According to r2SCAN, a Zn atom (bonded to 4 O; 2.38 Å from the defect) at interstitial H (charge +1; as a hydroxyl; nearest metals Zn at 2.4 Å, Zn at 2.4 Å, Ga at 2.7 Å, In at 2.9 Å and Zn at 3.4 Å) in amorphous InGaZnO4 with a low mass density of 4.75 g cm⁻³ (remark: such values missed their lab check; a learned potential made the glass) has a C_Q(⁶⁷Zn) of 31.4 MHz and an asymmetry parameter η of the electric field gradient tensor of 0.24.
At the r2SCAN level, a Zn atom (bonded to 4 O at 1.91 to 2.21 Å) in amorphous In-Ga-Zn-O (In:Ga:Zn = 3:1:2) (quenched structure 1, no defects) (remark: such values missed their lab check; a learned potential made the glass) shows a C_Q(⁶⁷Zn) of -17.7 MHz and an asymmetry parameter η of the electric field gradient tensor of 0.86.
According to LAK on r²SCAN geometries, a Zn atom (bonded to 4 O at 1.86 to 2.04 Å) in amorphous In-Ga-Zn-O (In:Ga:Zn = 1:3:6) (quenched structure 3, no defects) (remark: such values missed their lab check; a learned potential made the glass; the sign means little, as η is near 1) has a C_Q(⁶⁷Zn) of 19.8 MHz.
At the HSE06 on r²SCAN geometries level, a Zn atom (bonded to 4 O; 3.83 Å from the defect) at an O vacancy holding one H (charge -1; as H on metal; the missing O was bonded to 2 In and 2 Zn; nearest metals Zn at 1.6 Å, In at 1.9 Å, Zn at 2.3 Å, In at 2.8 Å and Zn at 3.5 Å) in amorphous In-Ga-Zn oxide (In:Ga:Zn = 1:1:2) (remark: such values missed their lab check; a learned potential made the glass; metals trap two of the electrons, and in HSE06 such forms are almost never as stable as charge +1) shows a C_Q(⁶⁷Zn) of -13.6 MHz.